[HSE06] monoclinic hafnium(IV) oxide, calcium hopping between interstitial positions, charge state +2 (remark: this method missed its lab check): barrier height for (-1 0 2) in-plane migration = 2.31 eV
[RPA+ on r²SCAN's orbitals] SiGe, Hf migration by the interstitial mechanism, ordered zinc-blende, charge +1, unpaired electrons: 3 (remark: If the spin changes on the way, to 1 unpaired electrons, the barrier in r2SCAN could be as low as 1.88 eV; If the spin changes on the way, to 1 unpaired electrons, the barrier in HSE06 could be as low as 1.95 eV): migration energy barrier for 3D percolation = 2.22 eV
[r2SCAN] zinc-blende boron monoarsenide (#216), lithium hopping between interstitial positions, charge state +1: migration energy (Em) for three-dimensional transport = 1.39 eV
[HSE06] wurtzite zinc monoxide, sodium hopping between interstitial positions, charge state +1 (remark: this method missed its lab check): barrier height for (0 0 1) in-plane migration = 0.97 eV
[r2SCAN] bcc elemental tantalum (#229), V_Ta-mediated Cu_Ta diffusion: migration energy (Em) for three-dimensional transport = 1.16 eV, highest saddle-point energy for solute jumps = 1.16 eV, Ea for diffusion = 3.84 eV, E_form(vacancy) = 3.05 eV, solute–vacancy binding energy Eb (Eb > 0 for attraction) = 0.36 eV
[RPA+ on HSE06's orbitals] cuprite red copper oxide, arsenic hopping between interstitial positions, charge state -1 (remark: The lowest form's or the saddle's largest moves, in the smaller cell and then in HSE06, add up to over 0.8 Å, so HSE06's value is less sure; this method missed its lab check): migration energy barrier for 3D percolation = 0.82 eV
[HSE06] zinc-blende aluminium arsenide, zinc hopping between interstitial positions, charge state +2: migration energy barrier for 3D percolation = 0.60 eV
[CCSD(T) embedded in RPA+] SiC, Co migration by the interstitial mechanism, 3C, charge 0, unpaired electrons: 1 (remark: It changes RPA+ by unusually much, and no larger region or basis confirmed that; The program warned of embedding_open_shell_cut; this method missed its lab check): migration energy barrier for 3D percolation = 2.91 eV
[RPA+ on r²SCAN's orbitals] Al2O3, Cl migration by the interstitial mechanism, corundum, charge +1 (remark: this method missed its lab check): migration energy barrier for 3D percolation = 1.76 eV
[RPA+ on r²SCAN's orbitals] ordered ferroelectric hafnium zirconate, copper hopping between interstitial positions, charge state +1 (remark: this method missed its lab check): E_mig for diffusion along [1 0 0] = 1.13 eV
[r²SCAN on a learned potential's paths] CuN₄Na₂O₁₂ (#14), sodium hopping between interstitial positions, ion charge: 1, path: the easiest: migration energy barrier = 0.54 eV
[r2SCAN] anatase titanium(IV) oxide (#141), arsenic hopping between interstitial positions, charge state +5: migration energy (Em) for three-dimensional transport = 1.75 eV
[r²SCAN+rVV10 on a learned potential's paths] Bi₃CuLa₅ (#193), V_La migration, path: the easiest: migration energy barrier = 0.85 eV
[HSE06] rutile tin(IV) oxide (#136), nitrogen hopping between interstitial positions, charge state +3: migration barrier height along [0 0 1] = 0.69 eV
[r2SCAN] orthorhombic disilicon dinitride oxide, aluminum hopping between interstitial positions, charge state +1 (remark: this method missed its lab check): E_mig for diffusion along [0 0 1] = 0.71 eV
[HSE06] InP, Hf migration by the interstitial mechanism, zinc-blende, charge +2: migration energy barrier for 3D percolation = 1.39 eV
[r2SCAN] GaN (P63mc), B migration by the interstitial mechanism, wurtzite, charge +1: migration energy for two-dimensional diffusion in the (0 0 1) plane = 1.42 eV, migration barrier ΔEm in all three dimensions (upper limit) = 1.83 eV
[r²SCAN on a learned potential's paths] CaPd2Si2 (I4/mmm), Ca migration by the vacancy mechanism, path: the easiest: migration energy barrier = 3.38 eV
[r2SCAN] rhombohedral lithium metatantalate (#161), beryllium hopping between interstitial positions, charge state +2: migration energy for two-dimensional diffusion in the (0 0 1) plane = 0.46 eV, migration barrier ΔEm in all three dimensions (upper limit) = 0.80 eV
[r2SCAN] zinc-blende gallium monoarsenide, titanium hopping between interstitial positions, charge state +2, unpaired electrons: 2: migration energy barrier for 3D percolation = 1.32 eV
[r2SCAN] tetragonal zirconium(IV) oxide (#137), hydrogen hopping between interstitial positions, charge state +1: migration energy (Em) for three-dimensional transport = 0.36 eV
[HSE06] bixbyite scandium sesquioxide (#206), V_Sc-mediated Y_Sc diffusion, charge state -3: migration barrier height along [1 1 -1] = 2.74 eV, highest saddle-point energy for solute jumps = 2.65 eV
[r2SCAN] wurtzite aluminium nitride, bromine hopping between interstitial positions, charge state +1 (remark: In r2SCAN another form that isn't compact lies up to 0.2 eV below the one that the barrier counts from; this method missed its lab check): migration energy barrier for 3D percolation = 1.67 eV
[RPA+ on r²SCAN's orbitals] diamond-cubic germanium, zinc hopping between interstitial positions, charge state 0 (remark: At the lowest form or the saddle a carrier is only weakly bound, and spreads over much of the supercell; r2SCAN's gap at that k-point is only 0.23 eV in one structure, and the RPA is unsure at small gaps): migration energy barrier for 3D percolation = 0.69 eV